Calculated properties

Within PET-OMAD-S (machine-learned potential), Ti₃Ga₃Al₂ (Pmmm, No. 47) is found to have a heat of formation of -0.46 eV atom⁻¹.
Within DFT-r2SCAN, NiCu9 (Cm) is found to have a heat of formation of 0.02 eV atom⁻¹.
WVTe₄ (Cmm2, No. 35) was studied in r²SCAN+rVV10, where its heat of formation equals -0.18 eV atom⁻¹.
Pb4HgS4Te (I4/m) was studied in revTPSS (remark: doubtful: it includes the strain energy of another functional's geometry), where its heat of formation equals -0.39 eV atom⁻¹.
Within OFR2, RbTmO2 (R-3m) is found to have a heat of formation of -2.57 eV atom⁻¹.
Within MACE-MPA-0 (machine-learned potential), YSc₃BN₅ (Imm2, No. 44) is found to have a heat of formation of -1.18 eV atom⁻¹.
La₂SnBr₂ (P-3m1, No. 164) was studied in rev-vdW-DF2, where its heat of formation equals -1.60 eV atom⁻¹.
Within LAK, Sn₂Te₅ (C2/m, No. 12) (remark: doubtful: it includes the strain energy of another functional's geometry) is found to have a heat of formation of -0.03 eV atom⁻¹.